A carbon vacancy defect paired with an aluminum atom occupying a silicon lattice site (VC–AlSi) in 4H-SiC (space group P6₃mc, #186) (hexagonal (h) Si site and quasicubic (k) C site, spin moment 0 μB (q = -1) and 1 μB (q = -2), metastable at q = -1) was studied in HSE06 (remark: the spin is unsure; a lower electronic state was found; such values missed their lab check), where its emission FWHM at 0 K for hole capture in charge state -2 equals 0.37 eV.